DFT results

Task: estimate the ωB97M-V//ωB97X-D3(BJ) result for the breakup of free SiF(OH)2⁺ into the OH⁺ fragment ion and its neutral partner SiF(OH) (remark: not checked against measurements).
Answer: dissociation energy at 0 K 8.85 eV

Q: What does ωB97M-V//ωB97X-D3(BJ) give for the gas-phase dissociation BMe2(OtBu)⁺ → BMe2⁺ + OtBu (remark: not checked against measurements)?
A: The dissociation energy at 0 K is 2.54 eV.

Task: estimate the ωB97M-V//ωB97X-D3(BJ) result for the gas-phase dissociation SiFClBr2⁻ → SiClBr2⁻ + F (remark: not checked against measurements).
Answer: dissociation energy at 0 K 4.32 eV

Task: estimate the ωB97M-V//ωB97X-D3(BJ) result for the gas-phase dissociation Hf(OMe)4(NCMe)⁺ → Hf(OMe)4 + MeCN⁺ (NCMe: acetonitrile) (remark: not checked against measurements).
Answer: dissociation energy at 0 K 4.26 eV

Task: estimate the ωB97M-V//ωB97X-D3(BJ) result for the gas-phase dissociation Cr(acac)⁻ → Cr + acac⁻ (acac: acetylacetonato) (remark: not checked against measurements).
Answer: dissociation energy at 0 K 1.22 eV

Task: estimate the ωB97M-V//ωB97X-D3(BJ) result for the gas-phase dissociation SiH2(tBu)⁺ → SiH2 + tBu⁺ (remark: not checked against measurements).
Answer: dissociation energy at 0 K 2.11 eV

Q: What does ωB97M-V//ωB97X-D3(BJ) give for the gas-phase dissociation AlHMeCl⁻ → AlHCl + CH3⁻ (remark: not checked against measurements)?
A: The dissociation energy at 0 K is 3.88 eV.

Q: What does ωB97M-V//ωB97X-D3(BJ) give for gas-phase fragmentation of the GeCl3(NSi2H6)⁻ anion to Cl⁻ and neutral GeCl2(NSi2H6) (remark: not checked against measurements)?
A: The dissociation energy at 0 K is 2.02 eV.

Task: estimate the ωB97M-V//ωB97X-D3(BJ) result for the gas-phase dissociation AlH(SMe)⁺ → Al(SMe) + H⁺ (remark: not checked against measurements).
Answer: dissociation energy at 0 K 8.31 eV

Task: estimate the ωB97M-V//ωB97X-D3(BJ) result for the gas-phase dissociation AlH3(py)⁺ → AlH2(py) + H⁺ (py: pyridine) (remark: not checked against measurements).
Answer: dissociation energy at 0 K 8.51 eV

Task: estimate the ωB97M-V//ωB97X-D3(BJ) result for O atom loss from gas-phase TaO(OH)2⁻ to give Ta(OH)2⁻ (remark: not checked against measurements).
Answer: dissociation energy at 0 K 8.43 eV

Q: What does ωB97M-V//ωB97X-D3(BJ) give for the WCl3⁺ + Br dissociation pathway of isolated WCl3Br⁺ (remark: not checked against measurements; a ground state's spin is unsure)?
A: The dissociation energy at 0 K is 3.23 eV.

Q: What does ωB97M-V//ωB97X-D3(BJ) give for the gas-phase dissociation AlCl(OH2)⁻ (in loosely held pieces) → Al(OH2)⁻ (rearranged) + Cl (remark: not checked against measurements)?
A: The dissociation energy at 0 K is 2.57 eV.

Task: estimate the ωB97M-V//ωB97X-D3(BJ) result for the gas-phase dissociation GeMeBr3⁺ → GeMeBr2⁺ + Br (remark: not checked against measurements).
Answer: dissociation energy at 0 K 0.83 eV

Q: What does ωB97M-V//ωB97X-D3(BJ) give for the gas-phase dissociation GaCl2(SMe)⁻ → GaCl2 + SMe⁻ (remark: not checked against measurements)?
A: The dissociation energy at 0 K is 2.93 eV.

Task: estimate the ωB97M-V//ωB97X-D3(BJ) result for gas-phase fragmentation of the CrO2H2⁻ anion to O⁻ and neutral Cr(O)H2 (remark: not checked against measurements; unsure, as CCSD(T) disagrees; the double hybrid and the other functionals disagree).
Answer: dissociation energy at 0 K 6.36 eV

Q: What does ωB97M-V//ωB97X-D3(BJ) give for the gas-phase dissociation MoOCl(OtBu)⁻ → MoO(OtBu)⁻ + Cl (remark: not checked against measurements)?
A: The dissociation energy at 0 K is 4.92 eV.

Q: What does ωB97M-V//ωB97X-D3(BJ) give for the gas-phase dissociation CH2=NH⁺ → H2CN⁺ (rearranged) + H (parent molecule: methanimine) (remark: not checked against measurements)?
A: The dissociation energy at 0 K is 1.27 eV.

Task: estimate the ωB97M-V//ωB97X-D3(BJ) result for the gas-phase dissociation Ir(MeCp)(cod)⁺ → Ir(MeCp) + cod⁺ (cod: 1,5-cyclooctadiene) (remark: not checked against measurements).
Answer: dissociation energy at 0 K 7.17 eV

Task: estimate the ωB97M-V//ωB97X-D3(BJ) result for the gas-phase fragmentation of precursor ion [NH2Cl]⁻ (a loose complex) to product ion [NH2]⁻ by neutral loss of Cl (remark: not checked against measurements).
Answer: dissociation energy at 0 K 3.37 eV

Q: What does ωB97M-V//ωB97X-D3(BJ) give for the gas-phase dissociation TaF2Cl3⁺ → TaF2Cl2 + Cl⁺ (remark: not checked against measurements)?
A: The dissociation energy at 0 K is 6.20 eV.

Task: estimate the ωB97M-V//ωB97X-D3(BJ) result for the gas-phase dissociation CF3OO⁻ → CF3O⁻ + O (parent molecule: trifluoromethylperoxyl radical) (remark: not checked against measurements).
Answer: dissociation energy at 0 K 0.61 eV

Task: estimate the ωB97M-V//ωB97X-D3(BJ) result for the gas-phase dissociation TiF2(NMe2)⁺ → TiF2 + NMe2⁺ (remark: not checked against measurements; unsure, as CCSD(T) disagrees; a ground state's spin is unsure; the ion is taken intact, though it has a lower isomer).
Answer: dissociation energy at 0 K 4.82 eV

Task: estimate the ωB97M-V//ωB97X-D3(BJ) result for gas-phase fragmentation of the SeO2(OH)⁻ anion to O⁻ and neutral SeO(OH) (remark: not checked against measurements).
Answer: dissociation energy at 0 K 4.89 eV

Task: estimate the ωB97M-V//ωB97X-D3(BJ) result for the gas-phase dissociation AlH(NEtMe2)⁻ (in loosely held pieces) → Al(NEtMe2) + H⁻ (remark: not checked against measurements; more diffuse functions might bind the anion more; the ion is at best metastable; a dipole-bound anion wouldn't show in this basis).
Answer: dissociation energy at 0 K 2.01 eV

Q: What does ωB97M-V//ωB97X-D3(BJ) give for the gas-phase dissociation LaCl3(PH3)⁺ → LaCl2(PH3) + Cl⁺ (remark: not checked against measurements)?
A: The dissociation energy at 0 K is 9.21 eV.

Task: estimate the ωB97M-V//ωB97X-D3(BJ) result for the gas-phase dissociation CF3CHFCHF2⁻ (much stretched) → CHF2CFCF3 + H⁻ (parent molecule: 1,1,1,2,3,3-hexafluoropropane) (remark: not checked against measurements).
Answer: dissociation energy at 0 K 3.59 eV

Q: What does ωB97M-V//ωB97X-D3(BJ) give for the gas-phase dissociation Ru(allyl)Br(CO)3⁻ (rearranged) → RuBr(CO)3⁻ + allyl (remark: not checked against measurements)?
A: The dissociation energy at 0 K is 1.02 eV.

Task: estimate the ωB97M-V//ωB97X-D3(BJ) result for the gas-phase dissociation SiMe(CF3)⁺ → SiMe + CF3⁺ (remark: not checked against measurements).
Answer: dissociation energy at 0 K 3.29 eV

Task: estimate the ωB97M-V//ωB97X-D3(BJ) result for the gas-phase dissociation Zn(OH)(Me-amd)⁺ → Zn(OH) + Me-amd⁺ (rearranged) (Me-amd: N,N'-dimethylacetamidinato) (remark: not checked against measurements).
Answer: dissociation energy at 0 K 4.19 eV

Task: estimate the ωB97M-V//ωB97X-D3(BJ) result for gas-phase fragmentation of the HCNH⁻ anion to H⁻ and neutral HCN (parent molecule: iminomethyl radical) (remark: not checked against measurements).
Answer: dissociation energy at 0 K 0.45 eV

Task: estimate the ωB97M-V//ωB97X-D3(BJ) result for the YBr⁺ + Br dissociation pathway of isolated YBr2⁺ (remark: not checked against measurements).
Answer: dissociation energy at 0 K 4.19 eV